First-principles data

Q: What does HSE06 ΔSCF on r²SCAN+rVV10 geometries give for a C atom (in a molecule with no bond to the surface; bonded to H and 2 C; one of 5 alike) of intact adsorbed SiPh(OMe)3 on amorphous SiO2 with 4.1 OH per nm² (coverage 0.69 per nm²) (remark: its lab check passed, but had no case like this; one small patch, and a learned potential made the glass; the surface is metastable, as it has a lower form)?
A: The EB(C 1s) (adsorbate-free surface E_vac = 0, calibrated to one experimental line) is 289.66 eV.